Computed values

According to r2SCAN+rVV10, Pb3EuSe4 (Cmmm) has a ΔH_f of -1.08 eV atom⁻¹.

According to PBE, unrelaxed, monoclinic VMn₂O₅ (C2/c) has a mean altermagnetic band splitting calculated with PBE of 0.053 eV, a maximum altermagnetic spin splitting (PBE) of 0.22 eV and a largest PBE site magnetic moment of 3.88 μ_B.

At the r2SCAN level, orthorhombic CoMnSmSiC (Cmc2₁) shows a mean atomic volume of 14.1 Å³/atom.

At the r2SCAN+U level, rhombohedral PuNiCl₆ (R-3) shows a rigidity modulus of 18.1 GPa and a modulus of elasticity of 43.9 GPa.

At the GW (G0W0 from r2SCAN) level, palmierite-type Sr₃P₂O₈ shows a computed E_g of 8.78 eV.

According to r2SCAN, orthorhombic Cu₂B₂S₃ (Cmcm) has a net magnetization of 0.00 μB per atom.

According to r2SCAN, monoclinic B₂Te₂O₇ (C2) has a mean atomic volume of 12.1 Å³/atom.

Experiment gives MnCs2Cl4 (I4/mmm) an ordered moment of 4.9 μB (α (low-temperature, K2NiF4 type), for Mn, 4.2 K, neutron diffraction). At the r2SCAN+U+rVV10 level, tetragonal MnCs₂Cl₄ (I4/mmm) shows a highest magnetic moment on any atom of 4.47 μ_B, a saturation magnetisation μ_0M_s of 0.00 T and an E(lowest non-FM order) − E(FM) of -27 meV per magnetic atom.